Crystal	Case	Method	Remark	Clamped-ion e33 [C/m2]	Internal-strain contribution to the piezoelectric constant e33 [C/m2]	C33 (clamped-ion) [GPa]
polar o-HfO2 with 6.25% of the cations replaced by K and 4.69% of the O sites left vacant as compensation	stress-free, one quasi-random Hf30K2O61 cell, single domain, axis 1 the long one and 3 along the polarization as counted from fluorite	r²SCAN+rVV10	the polar phase is strongly distorted	0.33	-1.37	427
polar o-phase Hf0.5Zr0.5O2 (Pca21, No. 29) with Se at an anion-site fraction of 6.25%	stress-free, one quasi-random Hf16Zr16O60Se4 cell, single domain, axis 1 the long one and 3 along the polarization as counted from fluorite	r²SCAN+rVV10	-	0.46	-1.66	386
Hf0.5Zr0.5O2:(Mg,Ta) in the polar Pca2₁ phase, on 6.25% and 12.5% of cation sites respectively	stress-free, one quasi-random Hf13Zr13Ta4Mg2O64 cell, single domain, axis 1 the long one and 3 along the polarization as counted from fluorite	r²SCAN+rVV10	-	0.61	-2.16	444
Hf0.5Zr0.5O2:(La,Cl) in the polar Pca2₁ phase, 6.25% cation-site La and 3.12% anion-site Cl	stress-free, one quasi-random Hf15Zr15La2O62Cl2 cell, single domain, axis 1 the long one and 3 along the polarization as counted from fluorite	r²SCAN+rVV10	-	0.57	-2.08	403